We ran r²SCAN+rVV10//rev-vdW-DF2 on the sublimation 1/2 Rh2(C8H10F3N2)4(s) → RhC16F6H20N4(g) (C8H10F3N2 has SMILES CC(C)(C)c1cc(C(F)(F)F)[n-]n1) (molecular crystal, I41/a, Z = 2 (primitive cell), ordered model of the disordered structure) (remark: the same calculation in rev-vdW-DF2 missed its lab check on differences between like compounds) and found that its static sublimation energy (no vibrations) is 367.5 kJ/mol and its sublimation enthalpy at 298 K (estimated as the static energy minus 2RT) is 362.6 kJ/mol.
When SnO2:Ta (P42/mnm, 2.08% of Sn sites, [Ta] = 5.7×10²⁰ cm⁻³) (neutral dopants arranged periodically, fixed undoped r2SCAN cell, without spin-orbit interaction) is calculated with LAK on r²SCAN geometries (remark: not checked against measurements), the dopant scattering potential for electrons (rms matrix element times cell volume, between states 0.57 Å⁻¹ apart and 1.07 eV from the band edge) is 44 eV Å³.